Calculated properties

r²SCAN-D4//ωB97X-D3(BJ) gives the gas-phase dissociative ionization e⁻ + TiMeF → TiF⁺ + CH3 + 2 e⁻ (remark: not checked against measurements) an E_th (thermochemical, 0 K) of 9.74 eV.
CCSD(T)//ωB97X-D3(BJ) gives the gas-phase dissociative ionization e⁻ + BMe2(OEt) → BMe(OEt) + CH3⁺ + 2 e⁻ (remark: not checked against measurements) an E_th (thermochemical, 0 K) of 14.15 eV.
ωB97M-V//ωB97X-D3(BJ) gives the gas-phase dissociative ionization e⁻ + W(NO) → W + NO⁺ + 2 e⁻ (remark: not checked against measurements; a ground state's spin is unsure; spin-contaminated) an E_th (thermochemical, 0 K) of 12.02 eV.
CCSD(T)//ωB97X-D3(BJ) gives the gas-phase dissociative ionization e⁻ + AlCl2(OMe) → AlCl(OMe)⁺ + Cl + 2 e⁻ (remark: not checked against measurements) an E_th (thermochemical, 0 K) of 12.34 eV.
PBE0-D3(BJ)//ωB97X-D3(BJ) predicts that the gas-phase dissociative electron attachment e⁻ + TiHF → TiF⁻ + H (remark: not checked against measurements) has an E_th (thermochemical, 0 K) of 1.86 eV.
r²SCAN-D4//ωB97X-D3(BJ) predicts that the gas-phase ion-pair formation e⁻ + GaMe2(dmp) → GaMe2⁻ + dmp⁺ (rearranged) + e⁻ (dmp: 3-dimethylaminopropyl) (remark: not checked against measurements) has an E_th (thermochemical, 0 K) of 7.82 eV.
PBE0-D3(BJ)//ωB97X-D3(BJ) predicts that dissociative electron attachment to gas-phase SiFClBr₂ yielding Cl⁻ and SiFBr₂ (remark: not checked against measurements) has an E_th (thermochemical, 0 K) of 1.04 eV.
r²SCAN-D4//ωB97X-D3(BJ) gives the gas-phase dissociative electron attachment e⁻ + AsH2(NHtBu) → AsH(NHtBu) + H⁻ (remark: not checked against measurements) an E_th (thermochemical, 0 K) of 2.05 eV.
ωB97M-V//ωB97X-D3(BJ) predicts that the gas-phase dissociative ionization e⁻ + H2Se → SeH⁺ + H + 2 e⁻ (remark: not checked against measurements) has an E_th (thermochemical, 0 K) of 13.03 eV.
r²SCAN-D4//ωB97X-D3(BJ) gives the gas-phase dissociative electron attachment e⁻ + SiH3(OSiMe3) → SiH3⁻ + OSiMe3 (remark: not checked against measurements) an E_th (thermochemical, 0 K) of 3.89 eV.
B2GP-PLYP-D3(BJ)//ωB97X-D3(BJ) gives dissociative ionization of gaseous MoO₂H into MoO₂ + H⁺ + 2 e⁻ by electron impact (remark: not checked against measurements) an E_th (thermochemical, 0 K) of 16.59 eV.
B2GP-PLYP-D3(BJ)//ωB97X-D3(BJ) gives dissociative electron attachment to gas-phase WOCl₂ yielding O⁻ and WCl₂ (remark: not checked against measurements; a ground state's spin is unsure) an E_th (thermochemical, 0 K) of 6.52 eV.
ωB97M-V//ωB97X-D3(BJ) predicts that the gas-phase ion-pair formation e⁻ + CoCl2(PMe3) → CoCl2⁻ + PMe3⁺ + e⁻ (remark: not checked against measurements) has an E_th (thermochemical, 0 K) of 6.55 eV.
ωB97M-V//ωB97X-D3(BJ) gives the gas-phase ion-pair formation e⁻ + BuPO3H2 → CH2CH2P(O)(OH)2⁻ (rearranged) + C2H5⁺ + e⁻ (parent molecule: butylphosphonic acid) (remark: not checked against measurements) an E_th (thermochemical, 0 K) of 8.31 eV.
CCSD(T)//ωB97X-D3(BJ) predicts that the gas-phase DEA channel CrO(OH) + e⁻ → CrO⁻ + OH (remark: not checked against measurements; some of this molecule's thresholds have a large triples correction; a ground state's spin is unsure) has an E_th (thermochemical, 0 K) of 3.68 eV.
r²SCAN-D4//ωB97X-D3(BJ) predicts that the SiF₃SiF₂⁻ + F dissociation channel of electron attachment to an isolated Si₂F₆ molecule (parent molecule: hexafluorodisilane) (remark: not checked against measurements) has an E_th (thermochemical, 0 K) of 4.34 eV.
CCSD(T)//ωB97X-D3(BJ) gives the VOBr⁺ + O + 2e⁻ channel in electron ionization of gaseous VO₂Br (remark: not checked against measurements; some of this molecule's thresholds have a large triples correction) an E_th (thermochemical, 0 K) of 14.39 eV.
r²SCAN-D4//ωB97X-D3(BJ) gives the gas-phase dissociative electron attachment e⁻ + FeCp2 → FeCp + Cp⁻ (remark: not checked against measurements; a ground state's spin is unsure) an E_th (thermochemical, 0 K) of 2.88 eV.
ωB97M-V//ωB97X-D3(BJ) gives the gas-phase ion-pair formation e⁻ + GaMe(SMe) → Ga(SMe)⁺ + CH3⁻ + e⁻ (remark: not checked against measurements) an E_th (thermochemical, 0 K) of 9.33 eV.
ωB97M-V//ωB97X-D3(BJ) predicts that the dissociative (e,2e) reaction of gas-phase CoCl leading to Cl⁺ and atomic Co (remark: not checked against measurements; the double hybrid and the other functionals disagree) has an E_th (thermochemical, 0 K) of 17.15 eV.
B2GP-PLYP-D3(BJ)//ωB97X-D3(BJ) predicts that the gas-phase dissociative ionization e⁻ + GaMe3(OH2) → GaMe2(OH2) + CH3⁺ + 2 e⁻ (remark: not checked against measurements) has an E_th (thermochemical, 0 K) of 13.04 eV.
ωB97M-V//ωB97X-D3(BJ) predicts that the gas-phase dissociative ionization e⁻ + SiEt2Cl → SiEt2 + Cl⁺ + 2 e⁻ (remark: not checked against measurements) has an E_th (thermochemical, 0 K) of 16.70 eV.
B2GP-PLYP-D3(BJ)//ωB97X-D3(BJ) predicts that the gas-phase ion-pair formation e⁻ + GeF2Cl2 → GeF2Cl⁺ + Cl⁻ + e⁻ (remark: not checked against measurements) has an E_th (thermochemical, 0 K) of 9.78 eV.
B2GP-PLYP-D3(BJ)//ωB97X-D3(BJ) predicts that dissociative attachment (e + TiBr → Ti + Br⁻, gas phase) (remark: not checked against measurements; a ground state's spin is unsure) has an E_th (thermochemical, 0 K) of 0.42 eV.